Simulation summary

r2SCAN gives the (10-11) surface of Zr2VFe3 (R-3m) (ending in half a plane of Fe over Zr) a work function φ of 3.07 eV.
r2SCAN gives the (001) face of iron hemiboride (Fddd, #70) (terminated by Fe over 2 B) a work function φ of 3.85 eV. Experiment gives Fe2B (I4/mcm) a work function of 3.3 eV.
r2SCAN gives the (0001) surface of YCuSi (P63/mmc) (ending in half a plane of Y over CuSi) a work function φ of 2.05 eV.
r2SCAN+rVV10 predicts that the (10-11) face of Sr8AuN4 (R-3m, #166) (terminated by 2 Sr over AuN2) has a work function φ of 2.57 eV.
r2SCAN predicts that the (100) face of LaAu3In4 (P4/mmm, #123) (terminated by Au2In2 over LaAuIn2) has a work function φ of 4.43 eV.
r2SCAN predicts that the (103) surface of EuAu2Si2 (I4/mmm) (ending in Au over Si) has a work function φ of 4.21 eV.
r2SCAN gives the (101) surface of Ta5Ge3 (I4/mcm) (ending in Ta over Ge) a work function φ of 4.22 eV.
r2SCAN gives the (211) face of A15 Ta3Sb (terminated by Ta over TaSb) a work function φ of 3.82 eV.
r2SCAN+rVV10 predicts that the (110) face of Ag3TiSe4 (P-43m, #215) (terminated by Se over AgTiSe2) has a work function φ of 6.32 eV.
r2SCAN gives the (110) face of Nd5Ga3 (I4/mcm, #140) (terminated by 2 Nd over Nd2Ga2) a work function φ of 3.20 eV.
r2SCAN gives the (100) face of B1 holmium monosulfide (terminated by HoS over HoS) a work function φ of 2.28 eV.
r2SCAN predicts that the (111) face of TiFeIrIn (F-43m, #216) (terminated by a half-occupied layer of Fe over Ti) has a work function φ of 3.86 eV.
r2SCAN gives the (110) face of Al12Si (Im-3, #204) (terminated by Si over Al) a work function φ of 4.21 eV.
r2SCAN predicts that the (111) face of SrPd3O4 (Pm-3n, #223) (terminated by Sr over Pd3O4) has a work function φ of 2.89 eV.
r2SCAN+rVV10 predicts that the (101) face of AuSn3Se2 (I4/mmm, #139) (terminated by a half-occupied layer of Sn over Se, Sn and Au) has a work function φ of 4.40 eV.
r2SCAN predicts that the (010) face of Magnéli phase V5O9 (terminated by V over O) has a work function φ of 3.65 eV.
r2SCAN gives the (100) face of Fe6AlSi (P4/mmm, #123) (terminated by Fe2AlSi over 4 Fe) a work function φ of 4.60 eV.
r2SCAN predicts that the (110) face of CaNiPt (Imma, #74) (terminated by a half-occupied layer of Ca over NiPt) has a work function φ of 3.23 eV.
r2SCAN gives the (10-1) face of molybdenum(III) sulfide (P21/m, #11) (terminated by S over S and MoS) a work function φ of 4.62 eV.
r2SCAN predicts that the (10-10) face of Sr2PtGa3 (P-6m2, #187) (terminated by Ga (out of PtGa) over a half-occupied layer of Ga and 2 Sr) has a work function φ of 3.56 eV.
r2SCAN gives the (01-2) face of CdSnGeAsP (P1, #1) (terminated by As over P) a work function φ of 5.16 eV.
r2SCAN predicts that the (110) face of MgIn8 (I4/mmm, #139) (terminated by 3 In over MgIn2) has a work function φ of 4.13 eV.
r2SCAN predicts that the (001) face of YMn2Ge2 (I4/mmm, #139) (terminated by Ge over 2 Mn) has a work function φ of 4.92 eV.
r2SCAN predicts that the (101) face of Ag6SiO4(SO4) (I41/amd, #141) (terminated by O over Ag) has a work function φ of 6.16 eV.
r2SCAN predicts that the (100) face of La2W2Si2C (C2/m, #12) (terminated by a half-occupied layer of C over La) has a work function φ of 2.81 eV.
r2SCAN gives the (130) face of Ti4SiC2 (Cmcm, #63) (terminated by Si over Ti) a work function φ of 4.15 eV.
r2SCAN gives the (001) surface of NdMn2Si2 (I4/mmm) (ending in Nd over Si) a work function φ of 2.54 eV.
r2SCAN gives the (010) face of CoPd2Se2 (Ibam, #72) (terminated by Se over Pd) a work function φ of 4.91 eV.
r2SCAN predicts that the (100) surface of Ti7MoN8 (Fm-3m) (ending in Ti3MoN4 over Ti4N4) has a work function φ of 2.89 eV.
r2SCAN predicts that the (100) face of Rh4Zn2AlSn (P4/mmm, #123) (terminated by Rh2ZnSn over Rh2ZnAl) has a work function φ of 4.63 eV.
r2SCAN gives the (001) surface of HfCo2Si2 (I4/mmm) (ending in half a plane of Hf over Si) a work function φ of 3.70 eV.
r2SCAN predicts that the (011) face of Ba3Pt4In4 (Immm, #71) (terminated by Ba over In and Pt) has a work function φ of 2.45 eV.